Within HSE06, the (010) surface of La2C2O (space group C2/c) (4.3 Å film) is found to have a N(E) within ~0.2 eV of E_F of 0.309 states/eV per atom. the orthorhombic Ag2AsSe3(010) surface (space group Imm2) (film thickness 12.0 Å) was studied in r²SCAN, where its N(E) within ~0.2 eV of E_F equals 0.395 states/eV per atom. Within vdW-DF3-opt2, Hf2PSe (space group R3m) is found to have a N(E) within ~0.2 eV of E_F of 0.600 states/eV per atom and a mean Fermi velocity ⟨v_F⟩ of 4.684 10⁵ m/s. Within r²SCAN, a sheet of MnNiS4 (space group C2/m) (2 layers) is found to have a N(E) within ~0.2 eV of E_F of 0.139 states/eV per atom and a maximum atom-resolved spin moment of 3.022 Bohr magnetons. the rhombohedral Y4LaSe5(11-20) surface (space group R-3m) (film thickness 4.0 Å) was studied in HSEsol, where its N(E) within ~0.2 eV of E_F equals 0.602 states/eV per atom. Within r²SCAN, tetragonal PdV (space group P4/nmm) is found to have a N(E) within ~0.2 eV of E_F of 0.983 states/eV per atom. Within PBEsol, the (010) surface of LaPtAuAl5 (space group Imm2) (10.9 Å film) (remark: doubtful) is found to have a N(E) within ~0.2 eV of E_F of 0.451 states/eV per atom. Within HSE06, the (10-11) surface of V7Co6 (space group R-3m) (8.0 Å film) is found to have a N(E) within ~0.2 eV of E_F of 0.808 states/eV per atom. the tetragonal Ag4PdCa5(101) surface (space group P4/mmm) (film thickness 10.6 Å) was studied in optB88-vdW, where its N(E) within ~0.2 eV of E_F equals 0.567 states/eV per atom. Within PBEsol, the hexagonal Ga2Ce(11-20) surface (space group P6/mmm) (film thickness 8.4 Å) is found to have a N(E) within ~0.2 eV of E_F of 2.987 states/eV per atom, a spin polarisation of the electronic states near the Fermi level of 64.34 % and a maximum atom-resolved spin moment of 0.791 Bohr magnetons. the rhombohedral Sc2SiTe(10-10) surface (space group R-3m) (film thickness 3.4 Å) was studied in LDA, where its N(E) within ~0.2 eV of E_F equals 0.614 states/eV per atom. the hexagonal Cu2Au7(10-10) surface (space group P-62m) (film thickness 20.0 Å) was studied in r²SCAN, where its N(E) within ~0.2 eV of E_F equals 0.260 states/eV per atom. Within PBEsol, a (101)-cut slab of Ga2PdSc3 (slab thickness ca. 9 Å, Miller indices {310} in the underlying cubic lattice, Pb substitution at the outermost Ga positions) is found to have a N(E) within ~0.2 eV of E_F of 0.748 states/eV per atom. Within PBEsol, the tetragonal PtCaBa(100) surface (space group P4/nmm) (film thickness 4.7 Å) (remark: doubtful) is found to have a N(E) within ~0.2 eV of E_F of 0.651 states/eV per atom. A (10-10)-cut slab of AlPtCa (approximately 12 Å thick, indexed in the unit cell of the ordered structure) was studied in N12 (remark: doubtful), where its N(E) within ~0.2 eV of E_F equals 0.489 states/eV per atom. A sheet of TaW4S8Se2 (space group Cm) (1 layer) was studied in r²SCAN+D3(BJ), where its N(E) within ~0.2 eV of E_F equals 0.220 states/eV per atom.